Calculated properties

| formula | system | functional | remark | outward kinetic energy left to the Al once it has escaped (estimated after a recoil of 5.38 eV) [eV] | outward kinetic energy left to the Al once it has escaped (estimated after a recoil of 6.813 eV) [eV] |
|---|---|---|---|---|---|
| bare (111) face of Al | recoil ejection of Al from the surface, kick 25° from the outward normal at a random open azimuth to the Al atom, which has 9 Al-Al bonds to the surface and is outermost, 0.83 nm² cell at 0 K | r2SCAN molecular dynamics | not checked against measurements | 0.21 | 1.60 |